First-principles data

formula  symmetry  theory  remark  result
Ba2Zn3CdO6  C2  DFT (PBEsol)  doubtful  directional harmonic mean hole mass ⟨1/mh*⟩⁻¹ 1.018 mₑ
Na2YCuI5Br  P1  DFT (PBEsol)  doubtful  directional harmonic mean hole mass ⟨1/mh*⟩⁻¹ 1.046 mₑ
Pb4SSeTe2  R3m  DFT (PBEsol)  -  directional harmonic mean hole mass ⟨1/mh*⟩⁻¹ 0.580 mₑ
BiSb3P4Se4  P1  TASK  doubtful  directional harmonic mean hole mass ⟨1/mh*⟩⁻¹ 0.381 mₑ
Sc4InN5  Immm  r2SCAN meta-GGA  -  directional harmonic mean hole mass ⟨1/mh*⟩⁻¹ 0.487 mₑ
LiSeO3F  C2/m  r2SCAN+D3(BJ)  doubtful  directional harmonic mean hole mass ⟨1/mh*⟩⁻¹ 6.388 mₑ
Cd4Mg2Se5Te  Cm  r2SCAN-L  -  directional harmonic mean hole mass ⟨1/mh*⟩⁻¹ 0.413 mₑ
TlKF2  R-3m  r2SCAN meta-GGA  -  directional harmonic mean hole mass ⟨1/mh*⟩⁻¹ 3.256 mₑ
MgTlBiCl6  P312  r2SCAN meta-GGA  -  directional harmonic mean hole mass ⟨1/mh*⟩⁻¹ 1.953 mₑ
ZnCdN4F4  C2/m  DFT-LDA  doubtful  directional harmonic mean hole mass ⟨1/mh*⟩⁻¹ 3.492 mₑ
Ca7MgSeSTe6  Pm  DFT (PBEsol)  -  directional harmonic mean hole mass ⟨1/mh*⟩⁻¹ 0.366 mₑ; Hill-averaged shear modulus GH 7.40 GPa; Young's modulus E in the Hill approximation 20.65 GPa; highest zone-center phonon frequency of the computed cell 276.7 cm⁻¹; Poisson's ratio from the Hill-averaged bulk and shear moduli 0.395; longitudinal wave velocity of the polycrystalline aggregate 3.507 km/s
Ba4SSe3  Pmmm  DFT (PBEsol)  -  directional harmonic mean hole mass ⟨1/mh*⟩⁻¹ 0.479 mₑ; Hill-averaged shear modulus GH 23.53 GPa; Young's modulus E in the Hill approximation 59.40 GPa; Poisson's ratio from the Hill-averaged bulk and shear moduli 0.262; longitudinal wave velocity of the polycrystalline aggregate 3.838 km/s; transverse acoustic velocity vT in polycrystalline form 2.179 km/s
Na3SeO4F  P-43m  DFT (PBEsol)  doubtful  directional harmonic mean hole mass ⟨1/mh*⟩⁻¹ 4.599 mₑ
SrCa5Se6  C2/m  DFT (PBEsol)  -  directional harmonic mean hole mass ⟨1/mh*⟩⁻¹ 0.380 mₑ; Hill-averaged shear modulus GH 33.50 GPa; Young's modulus E in the Hill approximation 82.36 GPa; Poisson's ratio from the Hill-averaged bulk and shear moduli 0.230; longitudinal wave velocity of the polycrystalline aggregate 4.852 km/s; transverse acoustic velocity vT in polycrystalline form 2.875 km/s
Pb3ZnSeTe3  Amm2  DFT (PBEsol)  -  directional harmonic mean hole mass ⟨1/mh*⟩⁻¹ 0.183 mₑ; Hill-averaged shear modulus GH 16.71 GPa; Young's modulus E in the Hill approximation 42.95 GPa; Poisson's ratio from the Hill-averaged bulk and shear moduli 0.285; longitudinal wave velocity of the polycrystalline aggregate 2.702 km/s
In2CS  I-42d  DFT (PBEsol)  -  directional harmonic mean hole mass ⟨1/mh*⟩⁻¹ 0.170 mₑ; Hill-averaged shear modulus GH 37.76 GPa; Young's modulus E in the Hill approximation 98.80 GPa; C11 119.0 GPa; C12 69.68 GPa